DFT results

Ga₂Al₂AsPSb₂ [Pm, #6] was studied in DFT-PBE, where its E_f equals -0.25 eV per atom.